DFT results

r2SCAN+rVV10 predicts that the Ru/o-Hf0.5Zr0.5O2/Ru stack in short circuit ((111)-oriented Pca2_1 film, (0001)-oriented metal) (abrupt monodomain MFM stack, ordered alloy of 6 cation layers, hcp Ru strained to the ferroelectric, 1/4 additional O per terminal cation at the top electrode, P taken relative to cubic fluorite and pointing away from that electrode) (remark: not checked against measurements; includes any change in the interface's reconstruction) has an uncorrected ΔEox (stoichiometric → oxidised interface, vs. O2 at 0 K) of -2.41 eV per O added.
PBEsol on r2SCAN+rVV10 geometries predicts that a zero-bias junction of FE Hf0.5Zr0.5O2(001) (Pca2_1) with Ti-terminated TiN(111) on both sides (8 cation planes across the film, ordered alloy, misfit taken up by straining the rock-salt TiN, abrupt single-domain approximation, P measured from cubic fluorite, 1/6 O inserted per terminal cation at the top interface, downward polarization) (remark: not checked against measurements; the film became distorted at an interface; the reference film became distorted at an interface; includes any change in the interface's reconstruction) has an uncorrected ΔEox (stoichiometric → oxidised interface, vs. O2 at 0 K) of -5.16 eV per O added.
RPBE on r2SCAN+rVV10 geometries predicts that the Mo/o-Hf0.5Zr0.5O2/Mo stack in short circuit ((001)-oriented Pca2_1 film, (110)-oriented metal) (abrupt-interface single-domain slab with 8 cation planes, ordered cation arrangement, film lattice imposed in plane on bcc Mo, zero of polarization at cubic fluorite, 1/6 O inserted at the top interface per topmost cation, P toward the top electrode) (remark: not checked against measurements; includes any change in the interface's reconstruction) has an uncorrected ΔEox (stoichiometric → oxidised interface, vs. O2 at 0 K) of -3.65 eV per O added.